Simulation summary

NaHSO4·H2O (space group Cc) / r2SCAN+rVV10 / computed band gap: 6.26 eV
Mn2OsPt3Zn2 (space group P4/mmm) / DFT (r2SCAN) / ΔEf: -0.48 eV per atom
cubic germanium telluride / DFT-PBE / magnetization M: 0.00 Bohr magnetons per atom
orthorhombic NaOH (sodium hydroxide) (space group P2_12_12_1) / DFT-PBE / B0: 21 GPa